{"formula": "DyCu4In3O8 (dysprosium copper indium oxide)", "sg": "R-3m", "xc": "r²SCAN+U", "volume [Å³/atom]": 14.1}
{"formula": "CrAlP (chromium aluminum phosphide)", "sg": "I4mm", "xc": "HSE06 with spin-orbit coupling where it matters, at 300 K", "density-of-states mass of the holes in HSE06 [mₑ]": 1.57}
{"formula": "Zr2B2N", "sg": "R-3m", "xc": "r2SCAN", "volume [Å³/atom]": 11.0}
{"formula": "ZnAl", "sg": "R-3m", "xc": "r²SCAN, from the optical spectrum", "plasma energy of the free electrons [eV]": 10.44}